First-principles data

tetragonal ThNCl (thorium nitride chloride) (space group P4/nmm, tetragonal), at 600 kelvin by DFT (r2SCAN) -> median speed of the phonons responsible for heat conduction along the easiest heat-flow direction 2.2 km/s, median lifetime of phonons carrying heat along the best-conducting direction 2.9 ps